DFT results

Task: estimate the rev-vdW-DF2 result for a supported cluster of 2 rhodium atoms on bare β-Si3N4(0001) (best structure from the search, no reaction with the substrate) (remark: the same calculation in r2SCAN+rVV10 missed its lab check; the surface is metastable, as it has a lower form).
Answer: binding energy per atom relative to isolated adatoms (positive = bound) 0.18 eV, dissociation energy for loss of one atom as an isolated adatom 0.36 eV, excess energy per atom relative to the bulk metal 0.60 eV and per-atom atomisation energy of the adsorbed cluster into gas-phase atoms, leaving the clean slab 5.51 eV

Q: What does r²SCAN+rVV10 give for a 5-atom Ag cluster on Si(111), with one H on each top Si atom (lowest form found, unreacted with the surface) (remark: this method missed its lab check; the flat form isn't level)?
A: The binding energy per atom relative to isolated adatoms (positive = bound) is 1.05 eV, the excess energy per atom relative to the bulk metal is 1.49 eV, the per-atom atomisation energy of the adsorbed cluster into gas-phase atoms, leaving the clean slab is 1.68 eV and the E_3 + E_2 − EN (adsorbed clusters, N the total number of atoms) is 1.50 eV.

Q: What does RPBE give for W_3 on TiN(111):O, with O in all sites of the next N layer (best structure from the search, no reaction with the substrate) (remark: the same calculation in r2SCAN+rVV10 missed its lab check; rests on an intact structure that is metastable against reacting with the surface; an idealized termination)?
A: The binding energy per atom relative to isolated adatoms (positive = bound) is 0.68 eV, the dissociation energy for loss of one atom as an isolated adatom is 1.89 eV, the excess energy per atom relative to the bulk metal is 3.45 eV and the per-atom atomisation energy of the adsorbed cluster into gas-phase atoms, leaving the clean slab is 4.21 eV.

Task: estimate the r²SCAN+rVV10 result for the Ti_n cluster (n = 5) adsorbed on a 1T-phase HfS2 monolayer (best structure from the search, no reaction with the substrate) (remark: this method missed its lab check).
Answer: binding energy per atom relative to isolated adatoms (positive = bound) -0.20 eV, dissociation energy for loss of one atom as an isolated adatom 0.13 eV, excess energy per atom relative to the bulk metal 0.93 eV, per-atom atomisation energy of the adsorbed cluster into gas-phase atoms, leaving the clean slab 3.94 eV and E_3 + E_2 − EN (adsorbed clusters, N the total number of atoms) -0.45 eV

Task: estimate the r²SCAN+rVV10 result for Ag_2/InP(110) (clean surface) (best structure from the search, no reaction with the substrate) (remark: this method missed its lab check).
Answer: binding energy per atom relative to isolated adatoms (positive = bound) 0.51 eV, dissociation energy for loss of one atom as an isolated adatom 1.02 eV, excess energy per atom relative to the bulk metal 0.70 eV and per-atom atomisation energy of the adsorbed cluster into gas-phase atoms, leaving the clean slab 2.47 eV

Task: estimate the RPBE result for a 6-atom Ta cluster on W(110) (lowest form found, unreacted with the surface) (remark: the same calculation in r2SCAN+rVV10 missed its lab check).
Answer: binding energy per atom relative to isolated adatoms (positive = bound) 0.54 eV, dissociation energy for loss of one atom as an isolated adatom 0.90 eV, excess energy per atom relative to the bulk metal 0.25 eV, per-atom atomisation energy of the adsorbed cluster into gas-phase atoms, leaving the clean slab 7.22 eV, E_4 + E_2 − EN (adsorbed clusters, N the total number of atoms) 0.99 eV and E_3 + E_3 − EN (adsorbed clusters, N the total number of atoms) 1.07 eV

Q: What does DFT-PBEsol give for W_2/θ-TaN(0001):NH (1 ML, on the next N sites) (best structure from the search, no reaction with the substrate) (remark: the same calculation in r2SCAN+rVV10 missed its lab check; rests on an intact structure that is metastable against reacting with the surface; an idealized termination)?
A: The binding energy per atom relative to isolated adatoms (positive = bound) is 0.33 eV, the dissociation energy for loss of one atom as an isolated adatom is 0.66 eV, the excess energy per atom relative to the bulk metal is 3.73 eV and the per-atom atomisation energy of the adsorbed cluster into gas-phase atoms, leaving the clean slab is 5.42 eV.

Q: What does r²SCAN+rVV10 give for Cu_6 supported on single-layer h-BN (best structure from the search, no reaction with the substrate) (remark: this method missed its lab check)?
A: The binding energy per atom relative to isolated adatoms (positive = bound) is 1.72 eV, the dissociation energy for loss of one atom as an isolated adatom is 2.55 eV, the excess energy per atom relative to the bulk metal is 1.84 eV, the per-atom atomisation energy of the adsorbed cluster into gas-phase atoms, leaving the clean slab is 2.29 eV, the E_4 + E_2 − EN (adsorbed clusters, N the total number of atoms) is 2.37 eV and the E_3 + E_3 − EN (adsorbed clusters, N the total number of atoms) is 3.28 eV.